- Ca2Ge3O8 in #12, Li on the Ca site (Li_Ca): r2SCAN with HSE06 band edges (remark: further charges may be stable) emission FWHM at room temperature for electron capture in charge state 0 0.74 eV
- SrCaZn2F8 (strontium calcium zinc fluoride) in #82, (001)-oriented surface, terminated by 2 F over CaZn, from the bulk band edges: HSE06 EA 2.45 eV
- Nb2AgPS10(100) surface in #15, terminated by S over 2 S, from the bulk band edges: r2SCAN+rVV10 valence band maximum below the vacuum level 5.39 eV
- SrB2S4 in #14, N on the S site (N_S), Wyckoff position 4e at (0.47, 0.2, 0.06): r2SCAN with HSE06 band edges number of unpaired electrons in the +1 charge state 0.00, number of unpaired electrons in the 0 charge state 1, number of unpaired electrons in the -1 charge state 0.00
- CaGe4O9 in #5, antisite Ca on the Ge sublattice (Ca_Ge), 4c lattice site at (0.22, 0.29, 0.32) in reduced coordinates: r2SCAN with HSE06 band edges (remark: further charges may be stable) number of unpaired electrons in the +2 charge state 2, number of unpaired electrons in the +1 charge state 1, number of unpaired electrons in the -1 charge state 1, number of unpaired electrons in the -2 charge state 0.00
- Pb2BO3Br in #150, Se on the Br site (Se_Br): r2SCAN with HSE06 band edges number of unpaired electrons in the +3 charge state 0.00, number of unpaired electrons in the 0 charge state 1, number of unpaired electrons in the -1 charge state 0.00
- CeRu2P2 (cerium ruthenium phosphide) in #139, (001)-oriented surface, terminated by half a layer of Ce over P: r2SCAN vacuum work function 1.74 eV
- L12 Rh3Nb(111) surface, terminated by Rh3Nb over Rh3Nb: r2SCAN Δz of surface Nb (positive away from the slab center) -0.14 Å, Δz of surface Rh (positive away from the slab center) -0.04 Å